Computed values

When Ga$_7$As$_6$Bi (I-4m2, #119) is calculated with PET-MAD-S 1.6+D3(BJ) (machine-learned potential), the elastic stiffness constant C$_{44}$ is 50.44 GPa, the Voigt-Reuss-Hill Poisson ratio ν$_{VRH}$ is 0.243, the longitudinal wave velocity of the polycrystalline aggregate is 4.412 km/s, the speed of sound (shear waves, polycrystal) is 2.569 km/s and the θ$_D$ from the mean sound velocity is 295.7 K.

We ran SevenNet-0 (machine-learned potential) on LuZrSbO$_6$ (P312, #149) and found that its elastic stiffness constant C$_{44}$ is 75.60 GPa, its Voigt-Reuss-Hill Poisson ratio ν$_{VRH}$ is 0.297, its longitudinal wave velocity of the polycrystalline aggregate is 5.850 km/s, its speed of sound (shear waves, polycrystal) is 3.144 km/s and its θ$_D$ from the mean sound velocity is 441.9 K.

We ran MACE-MPA-0 (machine-learned potential) on ZrCu4ZnAl2 (P4/mmm) and found that its elastic stiffness constant C$_{44}$ is 72.06 GPa, its Voigt-Reuss-Hill Poisson ratio ν$_{VRH}$ is 0.321, its longitudinal wave velocity of the polycrystalline aggregate is 5.382 km/s, its speed of sound (shear waves, polycrystal) is 2.762 km/s and its θ$_D$ from the mean sound velocity is 378.5 K.

When Ca$_4$N$_2$HI (R-3m, #166) is calculated with PET-OMat-S (machine-learned potential), the elastic stiffness constant C$_{44}$ is 21.56 GPa, the Voigt-Reuss-Hill Poisson ratio ν$_{VRH}$ is 0.237, the longitudinal wave velocity of the polycrystalline aggregate is 5.250 km/s, the speed of sound (shear waves, polycrystal) is 3.081 km/s and the θ$_D$ from the mean sound velocity is 377.0 K.

When RbKZn$_2$Bi$_2$ (P-3m1, #164) is calculated with GGA-PBEsol, the elastic stiffness constant C$_{44}$ is 9.99 GPa, the Voigt-Reuss-Hill Poisson ratio ν$_{VRH}$ is 0.237, the longitudinal wave velocity of the polycrystalline aggregate is 2.818 km/s, the speed of sound (shear waves, polycrystal) is 1.653 km/s and the θ$_D$ from the mean sound velocity is 168.4 K.

We ran PET-OMat-S (machine-learned potential) on YAgNiGe$_2$ (I-4m2, #119) and found that its elastic stiffness constant C$_{44}$ is 47.92 GPa, its Voigt-Reuss-Hill Poisson ratio ν$_{VRH}$ is 0.324, its longitudinal wave velocity of the polycrystalline aggregate is 4.609 km/s, its speed of sound (shear waves, polycrystal) is 2.353 km/s and its θ$_D$ from the mean sound velocity is 299.5 K.

We ran MACE-MPA-0 (machine-learned potential) on La$_2$Co$_2$SnSi (P4mm, #99) and found that its elastic stiffness constant C$_{44}$ is 20.61 GPa, its Voigt-Reuss-Hill Poisson ratio ν$_{VRH}$ is 0.282, its longitudinal wave velocity of the polycrystalline aggregate is 3.747 km/s, its speed of sound (shear waves, polycrystal) is 2.064 km/s and its θ$_D$ from the mean sound velocity is 245.2 K.

We ran SevenNet-0+D3(BJ) (machine-learned potential) on Hg$_2$SiS$_4$ (I-42m, #121) and found that its elastic stiffness constant C$_{44}$ is 19.90 GPa, its Voigt-Reuss-Hill Poisson ratio ν$_{VRH}$ is 0.334, its longitudinal wave velocity of the polycrystalline aggregate is 2.900 km/s, its speed of sound (shear waves, polycrystal) is 1.449 km/s and its θ$_D$ from the mean sound velocity is 167.8 K.